Simulation summary

Crystal; Symmetry; Functional; Result
BaSrB4C4; #97; HSE06; calculated smallest valence-to-conduction band separation at the same k-point 1.16 eV
SrZn2O3; #36; HSE06; average volume per atom 14.3 Å³ per atom
NaLiZnCl4; Pc; r²SCAN; magnetic moment per atom 0.00 Bohr magnetons per atom
HfGe2Te5; #63; r²SCAN+rVV10; "lightest in-plane hole effective mass 0.11 m₀; in-plane m*h,max/m*h,min 3.0"
PbHgI4; #8; the learned potential PET-MAD, at its own relaxed structure and not DFT's; "volume V from ML-potential-only geometry optimization 44.18 Å³ per atom; MLIP formation energy of the MLIP-relaxed structure -0.543 eV atom⁻¹; distance to the convex hull for the structure optimised solely with a machine-learnt potential 29 meV atom⁻¹"
Zr5Sb4; P63/mcm; r²SCAN+rVV10; magnetic moment per atom 0.00 Bohr magnetons per atom
Ti2ReC; #123; r²SCAN; magnetic moment per atom 0.00 Bohr magnetons per atom
ThRuC; #131; GGA-PBE; "density 10.56 g/cm^3; formation energy with respect to competing phases 71 meV atom⁻¹; energy of cohesion 7.25 eV atom⁻¹; DOS at the Fermi level 0.61 per eV per atom"
CuSn3As4; #215; isotropic Eliashberg theory in r²SCAN; superconducting transition temperature from isotropic Eliashberg theory 2.1 K
rock-salt lutetium monotelluride; -; r²SCAN+rVV10, from the optical spectrum; ωp,intra 6.21 eV
Ra2AgAu; Amm2; isotropic Eliashberg theory in PBEsol; superconducting transition temperature from isotropic Eliashberg theory 0.0 K
Li3PtSi; R3m; GGA-PBE; magnetic moment per atom 0.00 Bohr magnetons per atom